TiO2(B) [C2/m], (001) surface, 12.5 Å film | DFT (PBEsol) | E_vac − E_CBM: 4.41 eV [experimental value: TiO2 (phase not stated): electron affinity 4 eV]
Hg2ZnSSe2 [Cm], (010) surface, 4.2 Å film | DFT (PBE) | E_vac − E_CBM: 4.14 eV
Y₂GeI₂ [R3̄m], 2D sheet, 3L | rVV10 | E_vac − E_CBM: 4.48 eV
ordered SnS₀.₅Se₀.₅ [Pmc2₁], 2D sheet, 1-layer-thick film | DFT (PBE) (remark: doubtful) | E_vac − E_CBM: 3.38 eV
In2GaAs3 [Cc], (010) surface, 6.3 Å film | vdW-DF-C09 | E_vac − E_CBM: 4.66 eV
Ge2BiSbTe5 [Cm], (010) surface, 12.1 Å film | DFT-LDA | E_vac − E_CBM: 4.26 eV
Mg₂Zn₄S₃Te₃ [Cm], (010) surface, slab thickness = 12.4 Å | DFT (PBEsol) | E_vac − E_CBM: 3.69 eV
1T-SnSe₂, 2D sheet, 4L | r2SCAN+rVV10 | E_vac − E_CBM: 5.35 eV [experimental value: SnSe2 (P-3m1): electron affinity 5.18 eV (n-type)]
Sc₂TiSiO₇ [Cm], (010) surface, slab thickness = 4.4 Å | RPBE | E_vac − E_CBM: 1.88 eV
KCl, slab cut parallel to the (110) plane, ≈8-Å-thick layer | DFT (PBE) | E_vac − E_CBM: 1.40 eV
CoSbO₄ [Imma], (110) surface, slab thickness = 8.4 Å | DFT (PBEsol) | E_vac − E_CBM: 5.09 eV
tetragonal WO₃ [P4/ncc], (100) surface, slab thickness = 13.2 Å | DFT (PBEsol) | E_vac − E_CBM: 7.55 eV [experimental value: WO3 (P21/c): electron affinity 6.4 eV]
ordered W₀.₅Mo₀.₅Te₂ [Cm], 2D sheet, 1-layer-thick film | r2SCAN+rVV10 | E_vac − E_CBM: 3.81 eV
hexagonal GeSb2Te4 [R-3m], sheet, 1 layer | rev-vdW-DF2 | E_vac − E_CBM: 4.30 eV
PbSe [Cmcm], 2D sheet, 2L | DFT (PBEsol) | E_vac − E_CBM: 3.47 eV [experimental value: PbSe (Fm-3m): electron affinity 4.2 eV]
BiSbTe₃ [C2/m], 2D sheet, 1-layer-thick film | vdW-DF-C09 | E_vac − E_CBM: 4.29 eV
α-cristobalite SiO₂ [P4₁2₁2], (001) surface, slab thickness = 8.8 Å | WC | E_vac − E_CBM: 4.35 eV [experimental value: SiO2 (phase not stated): electron affinity 0.9 eV]
CuPt-ordered InP₀.₅As₀.₅ [R3m], (112̄0) surface, slab thickness = 8.5 Å | HSE06@PBE | E_vac − E_CBM: 3.73 eV
GeSe, 2D sheet | r2SCAN meta-GGA | E_vac − E_CBM: 3.18 eV
ZnWO₄, slab cut parallel to the (001) plane, approx. thickness 7 Å, S instead of the outermost O | DFT (PBEsol) | E_vac − E_CBM: 4.97 eV
In₅GaTe₃Se₃, 2D sheet | HSE06@PBE (remark: doubtful) | E_vac − E_CBM: 3.89 eV
wurtzite InN, (112̄0) surface, slab thickness = 7.1 Å | DFT (PBEsol) | E_vac − E_CBM: 4.89 eV [experimental value: InN (P63mc): electron affinity 5.8 eV (approximate)]
Pb3GeSe4, sheet | vdW-DF-cx (remark: doubtful) | E_vac − E_CBM: 3.04 eV
HfSiC₂ [R3m], (112̄0) surface, slab thickness = 6.6 Å | DFT (PBEsol) | E_vac − E_CBM: 3.04 eV
HfS₃, 2D sheet | SCAN | E_vac − E_CBM: 4.82 eV
YSc2InN4 [I4/mmm], (100) surface, 4.6 Å film | RPBE | E_vac − E_CBM: 1.72 eV
TaNbO₅ [Cm], (010) surface, slab thickness = 7.7 Å | DFT (PBE) | E_vac − E_CBM: 3.97 eV
InGa2Sb3 [I-4m2], (100) surface, 4.4 Å film | PBEsol+D3(BJ) | E_vac − E_CBM: 3.86 eV
CsCNO [Pnma], (001) surface, 11.2 Å film | DFT (PBE) | E_vac − E_CBM: 1.22 eV
ZnSe, slab cut parallel to the (101̄0) plane, approx. thickness 10 Å, O instead of the outermost Se | DFT (PBE) | E_vac − E_CBM: 4.55 eV
zinc-blende Si₀.₅Ge₀.₅, (110) surface, film thickness: 5.9 Å, termination: H | DFT (PBEsol) | E_vac − E_CBM: 3.23 eV
Mg₆SiGe₂ [Immm], (100) surface, slab thickness = 9.1 Å | HSE06 hybrid DFT | E_vac − E_CBM: 3.22 eV